Computed values

LiNbCo2H6 [Fm-3m], no spin / r2SCAN / mean atomic volume 6.7 Å3/atom
BeSiO3 [C2221] / HSE06 / calculated smallest valence-to-conduction band separation at the same k-point 8.08 eV